First-principles data

| Crystal | Space group | System | Theory | Remark | Result |
|---|---|---|---|---|---|
| orthorhombic NdTiO₃(100) slab | Pnma | terminated by 2 O over Nd, from the bulk band edges | HSE06 | 4f levels left out | IP 3.68 eV |
| SnPO3F | P21/c | O on F's site | HSE06 | - | (+/−) charge transition level above the VBM 1.06 eV; (+/−) charge transition level below the CBM 3.39 eV |
| chalcopyrite MgSnP₂ | - | Sn_{P} | r2SCAN with HSE06 band edges | - | E_ZPL (hole capture, initial charge -1) 1.28 eV; Franck-Condon shift dFC for capture of a hole by a center of charge -1 0.20 eV; average phonon energy for hole capture in charge state -1 29 meV; lower limit of the Huang-Rhys parameter for hole capture at q = -1 6.9; classical hole capture barrier from the configuration coordinate diagram (initial charge -1) 1.42 eV; Eem (radiative h⁺ capture, initial charge -1) 1.08 eV |
| double perovskite strontium magnesium molybdate | I4/m | V_{Mg}, in the growth that favours it most | r2SCAN with HSE06 band edges | further charges may be stable | E_form at the VBM (q = 0) 4.12 eV; E_form at the VBM (q = -2) 6.03 eV |